DFT results

1. Si(110)–SiO2 interface, Si atom (bonded to 3 O at 1.62 to 1.64 Å and 1 Si at 2.41 Å; 1.2 Å from the defect's centre; 4.0 Å into the amorphous SiO2 from the interface) at an O vacancy (charge 0; 3.4 Å into the amorphous SiO2 from the interface) in a stack: HSE06 ΔSCF (remark: atoms' shifts narrowly missed their lab check; one small model of the interface; the frozen core made Si's shifts 12% too large in test molecules; includes this model's interface dipole) silicon 2p core-electron binding energy relative to its average inside the Si with the defect absent 3.30 eV